DFT results

zinc-blende GaP (space group F-43m), interstitial Co | HSE06 | distance from the Co atom to its nearest neighbour, Ga (charge +1) 2.48 Å | distance from the Co atom to its nearest neighbour, P (charge 0) 2.23 Å | distance from the Co atom to its nearest neighbour, P (charge -1) 2.21 Å